Simulation summary

Formula & Symmetry & System & Method & Remark & E_surf [J m-2] \\
\hline
V2FeNiSn2 & I-42d & (110) surface, 4.1 Å film & MACE-MPA-0 (machine-learned potential) & - & 1.43 \\
Ni1 Ru1 Y2(110) surface & P4/mmm & 7.1 Å film & DFT (PBEsol) & - & 1.60 \\
ilmenite zinc metastannate(10-11) surface & - & 17.5 Å film & vdW-DF-C09 & doubtful: it includes the strain energy of another functional's geometry & 2.08 \\
Bi₂O₃ (bismuth oxide) & Pbcn & (010) surface, 7.8 Å film & HISS & doubtful: it includes the strain energy of another functional's geometry & 0.20 \\
ordered Sr₀.₈Ca₀.₂O(110) surface & I4/m & 22.6 Å film & DFT (PBEsol) & - & 0.94 \\
Ag1 Hf1 Zr1(110) surface & P4/mmm & 6.8 Å film & r2SCAN+SOC & doubtful: it includes the strain energy of another functional's geometry & 1.96 \\
Cs2PdSb2 & Cmcm & (010) surface, 22.6 Å film & r2SCAN meta-GGA & - & 0.16 \\
Sc1 Ti3(001) surface & Pmmn & 15.7 Å film & PET-OMat-S (machine-learned potential) & - & 1.35 \\
Nb7 Ti1(100) surface & I4/mmm & 11.5 Å film & HSEsol & doubtful: it includes the strain energy of another functional's geometry & 2.36 \\
Cr3CAs & Cmcm & (110) surface, 8.4 Å film & HSE06 hybrid DFT & not the ground state; doubtful: it includes the strain energy of another functional's geometry & 1.44 \\
Ga2 Ti1(001) surface & I4₁/amd & 6.0 Å film & DFT (PBEsol) & - & 1.48 \\
Ga1 Ni4 Sb1 Zr2(10-10) surface & P-3m1 & 10.7 Å film & HSE06 hybrid DFT & doubtful: it includes the strain energy of another functional's geometry & 2.28 \\
Ti5In2Sn & I4/mmm & (100) surface, 6.2 Å film & HSE06 hybrid DFT & doubtful: it includes the strain energy of another functional's geometry & 1.64 \\
ordered Hf₀.₅Ti₀.₅Ni(010) surface & P2₁/m & 7.9 Å film & r2SCAN meta-GGA & - & 2.28 \\
F6 Fr1 Ru1(11-20) surface & R-3m & 4.1 Å film & r2SCAN meta-GGA & - & 0.10 \\
ordered CdS₀.₂Te₀.₈(100) surface & I-4m2 & 6.8 Å film & HSE06 hybrid DFT & - & 0.27 \\
La3 O6 Sc1(010) surface & Amm2 & 14.0 Å film & MACE-MPA-0 (machine-learned potential) & doubtful: the cell's symmetry or starting geometry may have kept it from a lower structure & 1.53 \\
Ag2 Au1 La6(10-11) surface & P-3m1 & 8.5 Å film & DFT (PBEsol) & - & 0.90 \\
Ag1 Ge2 Ir1(100) surface & Pmn2₁ & 5.5 Å film & MACE-MPA-0 (machine-learned potential) & - & 0.69 \\
UAs₂ (uranium diarsenide) & P4/nmm & (100) surface, 3.9 Å film & DFT-LDA & doubtful: it includes the strain energy of another functional's geometry & 1.28 \\
Ca1 Sr8(001) surface & I4/mmm & 8.8 Å film & PET-OMat-S (machine-learned potential) & - & 0.31 \\
Ag1 Au3 Sc2(110) surface & P4mm & 5.0 Å film & r2SCAN+SOC & doubtful: it includes the strain energy of another functional's geometry & 1.17 \\
Ag1 Al2 Ti1(100) surface & I-4m2 & 9.7 Å film & HSE12 & doubtful: it includes the strain energy of another functional's geometry & 1.71 \\
Au3 Bi2 Sn2(110) surface & C2/m & 12.1 Å film & PET-MAD-S 1.6 (machine-learned potential) & - & 0.59 \\
Ag1 Co2(10-11) surface & P-3m1 & 4.5 Å film & MACE-MPA-0 (machine-learned potential) & - & 1.43 \\
UAs (uranium arsenide) & Fm-3m & (001) surface, 17.1 Å film & DFT (PBEsol) & - & 1.11 \\
Ge2 Ni1 Sr2(010) surface & C2/m & 4.3 Å film & DFT (PBEsol) & - & 0.74 \\
Ag1 Ba1 Zn2(11-20) surface & R3m & 11.2 Å film & HSE06 hybrid DFT & doubtful: it includes the strain energy of another functional's geometry & 0.65 \\
C54 RuAl₂(100) surface & - & 10.6 Å film & DFT-LDA & doubtful: it includes the strain energy of another functional's geometry & 2.64 \\
Nb2 Si2 V1(100) surface & P4/mbm & 13.0 Å film & r2SCAN meta-GGA & - & 2.73 \\
Cu1 La1 Ni1 Y1(010) surface & Amm2 & 5.6 Å film & DFT-LDA & doubtful: it includes the strain energy of another functional's geometry & 1.34 \\
CaRhSi & P4/nmm & (100) surface, 14.3 Å film & r2SCAN meta-GGA & - & 1.21 \\